Computed values

Experimentally, bulk ZnO (zinc blende, F-43m) has a band gap of 3.27 eV. The (110) facet of B3 ZnO (4.8 Å film) was studied in HSE06@PBE, where its computed lowest direct band-gap energy E_dir equals 3.181 eV.
SnPbSi2Ge4 (space group #8) was studied in PET-OMAD-S (machine-learned potential), where its K_0 equals 57 GPa.
Within r2SCAN meta-GGA, Sc2In4O9 (space group #8) (remark: doubtful: it includes the strain energy of another functional's geometry) is found to have a ΔH_mix relative to In2O3 (C2/m) and Sc2O3 (C2/m) of 13.35 meV/atom.
The point defect Ag_Zn in Mg4ZnO5 (space group #166) (1 in 4) was studied in PET-OMat-S (machine-learned potential), where its energy of substitution equals 3.6 eV.